Simulation summary

Within r²SCAN, Ag3Au4Cu (I4/mmm, no. 139) is found to have a spectral reflectance R(λ) at 450 nm of 44 %, a spectral reflectance R(λ) at 550 nm of 72 %, a spectral reflectance R(λ) at 633 nm of 89 % and a spectral reflectance R(λ) at 650 nm of 91 %.
CoHf2 (C2/m, no. 12) was studied in r²SCAN, where its spectral reflectance R(λ) at 450 nm equals 52 %, its spectral reflectance R(λ) at 550 nm equals 57 %, its spectral reflectance R(λ) at 633 nm equals 56 % and its spectral reflectance R(λ) at 650 nm equals 56 %.
Au8Mg2Sn (Immm, no. 71) was studied in r²SCAN, where its spectral reflectance R(λ) at 450 nm equals 67 %, its spectral reflectance R(λ) at 550 nm equals 74 %, its spectral reflectance R(λ) at 633 nm equals 73 % and its spectral reflectance R(λ) at 650 nm equals 73 %.
Within r²SCAN, ScPt2Au (P4/mmm) is found to have a spectral reflectance R(λ) at 450 nm of 70 %, a spectral reflectance R(λ) at 550 nm of 66 %, a spectral reflectance R(λ) at 633 nm of 64 % and a spectral reflectance R(λ) at 650 nm of 63 %.
MgNi2Zn2 (P4/mbm, no. 127) was studied in r²SCAN, where its spectral reflectance R(λ) at 450 nm equals 40 %, its spectral reflectance R(λ) at 550 nm equals 57 %, its spectral reflectance R(λ) at 633 nm equals 60 % and its spectral reflectance R(λ) at 650 nm equals 60 %.
Ru6SnZr5 (Immm, no. 71) was studied in r²SCAN, where its spectral reflectance R(λ) at 450 nm equals 51 %, its spectral reflectance R(λ) at 550 nm equals 50 %, its spectral reflectance R(λ) at 633 nm equals 51 % and its spectral reflectance R(λ) at 650 nm equals 50 %.
V12WGe3 (Pmmm) was studied in r²SCAN, where its spectral reflectance R(λ) at 450 nm equals 59 %, its spectral reflectance R(λ) at 550 nm equals 59 %, its spectral reflectance R(λ) at 633 nm equals 61 % and its spectral reflectance R(λ) at 650 nm equals 62 %.
Within r²SCAN, AgSnZnZr (Pmmm, no. 47) is found to have a spectral reflectance R(λ) at 450 nm of 50 %, a spectral reflectance R(λ) at 550 nm of 52 %, a spectral reflectance R(λ) at 633 nm of 49 % and a spectral reflectance R(λ) at 650 nm of 48 %.